Simulation summary

compound & space group & functional & result \\
\hline
Mg5In5Sn2 & C2/m & r²SCAN & bandwidth of hyperbolic dispersion 0.00 eV; mean interband ε″ (800–2500 nm) 68 \\
InCu3Y2 & Fmmm & r²SCAN & resistivity–mean free path product along the worst axis 13.7 ×10⁻¹⁶ Ω m² \\